Crystal  Space group  Case  Functional  Remark  Result
AgSb3  #166  neutral N_i, supercell of 52 atoms  AM05  -  density of states within about 0.4 eV of the Fermi level 0.466 states/eV per atom
V2MoSi  #131  -  HSE12s  doubtful: the average over energy may be far from the value at the Fermi level itself, and can even change the other way  density of states within about 0.4 eV of the Fermi level 0.504 states/eV per atom
ZrCl  -  neutral Va_Zr in a sheet, supercell of 36 atoms  hybrid DFT (HSE06)  -  density of states within about 0.4 eV of the Fermi level 0.281 states/eV per atom
Hf3Zr3GaBi2  P-62m  neutral Hf-on-Zr antisite, 27-atom cell  HSEsol  -  density of states within about 0.4 eV of the Fermi level 0.300 states/eV per atom
Zr2Ta2WC5  #12  neutral Va_Zr, supercell of 30 atoms  DFT (r2SCAN)  -  density of states within about 0.4 eV of the Fermi level 0.282 states/eV per atom
InSnBi  #216  -  HSEsol  doubtful  density of states within about 0.4 eV of the Fermi level 0.211 states/eV per atom
Nb3Si2  P4/mbm  Cr substituting for Nb (6-fold site), 1 in 18  hybrid DFT (HSE06)  -  density of states within about 0.4 eV of the Fermi level 0.404 states/eV per atom; spin polarisation near the Fermi level 5.04 %; net spin moment of the cell 4.211 μB; largest spin moment on one atom 3.369 μB
B2 IrAl  #221  W_Ir, 1/16 substitution  DFT-PBEsol  doubtful: a missing or small moment may come from starting with too little spin, or none  density of states within about 0.4 eV of the Fermi level 0.273 states/eV per atom